a (001)-oriented rutile-type ruthenium(IV) oxide surface (6.2-Å-thick slab) was studied in RPBE (remark: doubtful: it includes the strain energy of another functional's geometry), where its specific surface energy equals 1.39 J/m^2. a (010)-oriented MgZnO2 surface [#26] (11.2-Å-thick slab) was studied in PBEsol, where its specific surface energy equals 1.31 J/m^2. a (100)-oriented Ga2AlPAs2 surface [#119] (4.0-Å-thick slab) was studied in PET-OMAD-S (machine-learned potential), where its specific surface energy equals 0.64 J/m^2. Within WC, a (010)-oriented Mg2ZnO3 surface [#71] (8.6-Å-thick slab) (remark: doubtful: it includes the strain energy of another functional's geometry) is found to have a specific surface energy of 1.11 J/m^2. a (110)-oriented TaVC2 surface [#123] (6.5-Å-thick slab) was studied in r2SCAN (remark: doubtful: it includes the strain energy of another functional's geometry), where its specific surface energy equals 1.47 J/m^2. Within PBEsol, the (10-10) surface of Sc2InAl3N6 [P31m] (14.8 Å film) is found to have a specific surface energy of 1.47 J/m^2. Within PET-OMat-S (machine-learned potential), the (11-20) surface of Ga2AlP3 [P3m1] (3.8 Å film) is found to have a specific surface energy of 0.63 J/m^2. The (100) surface of tetragonal SrHfO3 [I4/mcm] (8.7 Å film) was studied in PET-OMAD-S (machine-learned potential), where its specific surface energy equals 1.29 J/m^2. As measured, Ag (Fm-3m) has a mean surface energy of 1.12 J/m² (polycrystal). Within PBE, the (0001) surface of 4H-Ag [P63/mmc] (12.1 Å film) is found to have a specific surface energy of 0.72 J/m^2. Within PBEsol, a (100)-oriented orthorhombic lanthanum scandate surface [#62] (5.8-Å-thick slab) is found to have a specific surface energy of 1.13 J/m^2. a (100)-oriented α-cadmium sulphate surface (13.2-Å-thick slab) was studied in PW91 (remark: doubtful: it includes the strain energy of another functional's geometry), where its specific surface energy equals 0.33 J/m^2. Within PBEsol, the (11-20) surface of CuPt-ordered InGaP2 [R3m] (4.0 Å film) is found to have a specific surface energy of 0.66 J/m^2. Within r2SCAN, a (11-20)-oriented caesium oxide surface [#166] (10.7-Å-thick slab) (remark: doubtful: it includes the strain energy of another functional's geometry) is found to have a specific surface energy of 0.21 J/m^2. a (0001)-oriented D019 Fe3Ga surface [#194] (6.2-Å-thick slab) was studied in PBEsol, where its specific surface energy equals 2.20 J/m^2. a (11-20)-oriented InGa2PAs2 surface [#156] (6.2-Å-thick slab) was studied in PET-OMat-S (machine-learned potential), where its specific surface energy equals 0.52 J/m^2. Within PBE, a (11-20)-oriented Cd3Se2Te surface [#156] (8.8-Å-thick slab) (remark: doubtful: it includes the strain energy of another functional's geometry) is found to have a specific surface energy of 0.28 J/m^2. Within PET-OMat-S (machine-learned potential), a (110)-oriented LiNiAl2 surface [#225] (6.2-Å-thick slab) is found to have a specific surface energy of 1.22 J/m^2. Within LDA, a (11-20)-oriented SrLaGe4 surface [#191] (8.7-Å-thick slab) is found to have a specific surface energy of 0.69 J/m^2. Within PBEsol, a (100)-oriented Al3Sn surface [#139] (8.5-Å-thick slab) is found to have a specific surface energy of 0.72 J/m^2. Within PET-OMat-S (machine-learned potential), a (100)-oriented WMoSi4 surface [#65] (11.2-Å-thick slab) is found to have a specific surface energy of 2.01 J/m^2. The (010) surface of LiBC5 [Amm2] (3.8 Å film) was studied in PBEsol+D3 (remark: doubtful: it includes the strain energy of another functional's geometry), where its specific surface energy equals 4.10 J/m^2. a (10-10)-oriented dihafnium sulfide surface [#194] (5.9-Å-thick slab) was studied in PBE, where its specific surface energy equals 2.01 J/m^2. Within EAM (force field), a (11-20)-oriented AuCu3 surface [#166] (8.1-Å-thick slab) is found to have a specific surface energy of 1.55 J/m^2. Within EAM (force field), a (11-20)-oriented AuAg surface [#166] (8.6-Å-thick slab) is found to have a specific surface energy of 1.13 J/m^2. Measurements on Au (Fm-3m) find a mean surface energy of 1.35 J/m² (solid-vapor). The (0001) surface of hcp Au [P63/mmc] (17.1 Å film) was studied in SevenNet-0 (machine-learned potential), where its specific surface energy equals 0.69 J/m^2. The (001) surface of TiNiGe [Pnma] (14.1 Å film) was studied in vdW-DF-C09 (remark: doubtful: it includes the strain energy of another functional's geometry), where its specific surface energy equals 2.89 J/m^2. a (11-20)-oriented ScGaAlN3 surface [#156] (8.1-Å-thick slab) was studied in PBEsol, where its specific surface energy equals 1.66 J/m^2. Within PBE, a (100)-oriented orthorhombic zinc germanium nitride surface (13.6-Å-thick slab) (remark: doubtful: it includes the strain energy of another functional's geometry) is found to have a specific surface energy of 1.60 J/m^2. Within WC, a (110)-oriented B2 PdCu surface [#221] (10.7-Å-thick slab) (remark: doubtful: it includes the strain energy of another functional's geometry) is found to have a specific surface energy of 1.72 J/m^2. Within PBEsol, a (001)-oriented ScInN2 surface [#141] (9.1-Å-thick slab) is found to have a specific surface energy of 1.11 J/m^2. The (010) surface of InGa5As6 [Cm] (12.4 Å film) was studied in PET-MAD-S 1.6+D3(BJ) (machine-learned potential), where its specific surface energy equals 0.80 J/m^2. The (10-10) surface of Pd2As [P-62m] (11.6 Å film) was studied in PET-MAD-S 1.6 (machine-learned potential), where its specific surface energy equals 0.96 J/m^2.